Simulation summary

* periclase (MgO), interstitial H, charge +1: DFT (r2SCAN) distance between H and its nearest O neighbour 0.98 angstrom, bond-stretching force constant k between H and its nearest O neighbor 42.5 eV/Å², shortest H–Mg distance around H (×3) 1.92 angstrom, H–Mg bond-stretching force constant (3 nearest Mg neighbours) 3.9 eV/Å², hydrogen–oxygen separation for the 2nd through 4th closest neighboring oxygen atoms 2.18 angstrom, k<sub>stretch</sub>(H–O) for the 2nd–4th closest O atoms to H -0.8 eV/Å²